Simulation summary

At the LDA level, a Ga dopant on a Zn site in LaPt$_{2}$Zn$_{2}$ (I4/mmm) (25% Ga) shows a mean density of states in a window of roughly ±0.4 eV centred on E$_{F}$ of 0.503 states/eV per atom.
According to BEEF-vdW, Ge substituting for Ga in TiCoPdGa (I-4m2) (1 in 8) has a mean density of states in a window of roughly ±0.4 eV centred on E$_{F}$ of 0.716 states/eV per atom.
At the HSE03 level, a B dopant on a N site (next to 3 Hf and 3 Sc) in Sc$_{5}$Hf$_{3}$N$_{8}$ (R-3m) (1 in 16) shows a mean density of states in a window of roughly ±0.4 eV centred on E$_{F}$ of 0.144 states/eV per atom.
At the r²SCAN+D3(BJ) level, a neutral Rh-on-Mg antisite (13-fold site) in Mg$_{6}$RhAg (I4/mmm) (72-atom cell) shows a mean density of states in a window of roughly ±0.4 eV centred on E$_{F}$ of 0.357 states/eV per atom.
At the r²SCAN+rVV10 level, MgZr2N3 (Pnma) shows a mean density of states in a window of roughly ±0.4 eV centred on E$_{F}$ of 0.164 states/eV per atom.
At the r2SCAN level, a neutral Nb-on-Ta antisite in HfTaNb (P3m1) (27-atom cell) shows a mean density of states in a window of roughly ±0.4 eV centred on E$_{F}$ of 1.222 states/eV per atom.
At the PBEsol level, V$_{4}$AuCuC$_{2}$ (P-6m2) shows a mean density of states in a window of roughly ±0.4 eV centred on E$_{F}$ of 0.658 states/eV per atom.
At the PBEsol level, a neutral Zr monovacancy (site 1 of 2) in Zr$_{2}$WMoC$_{4}$ (P2/m) (32-atom cell) shows a mean density of states in a window of roughly ±0.4 eV centred on E$_{F}$ of 0.331 states/eV per atom.
At the r2SCAN level, Hf2TaS4Se2 (P-3m1) shows a mean density of states in a window of roughly ±0.4 eV centred on E$_{F}$ of 0.257 states/eV per atom.
At the rev-vdW-DF2 level, a neutral Ag vacancy (next to 4 Ag and 8 Au) in Au7Ag5 (C2/m) (36-atom cell) shows a mean density of states in a window of roughly ±0.4 eV centred on E$_{F}$ of 0.274 states/eV per atom.
At the PBEsol level, Cs$_{4}$PtO$_{4}$ (I4/m) shows a mean density of states in a window of roughly ±0.4 eV centred on E$_{F}$ of 0.750 states/eV per atom.
According to r2SCAN, a neutral Te vacancy (site 2 of 3) in Sc5SbTe5 (P-1) (33-atom cell) has a mean density of states in a window of roughly ±0.4 eV centred on E$_{F}$ of 0.474 states/eV per atom.